r2SCAN meta-GGA predicts that cubic AlPdCoZr (F-43m) has an electrons per atom (filled shells, Zr 4d) of 3.1, a band centre from the Fermi level (filled shells, Zr 4d) of -2.78 eV, an electrons per atom (filled shells, Co 3d) of 7.8, a band centre from the Fermi level (filled shells, Co 3d) of -2.44 eV, an electrons per atom (filled shells, Pd 4d) of 9.2 and a band centre from the Fermi level (filled shells, Pd 4d) of -4.18 eV.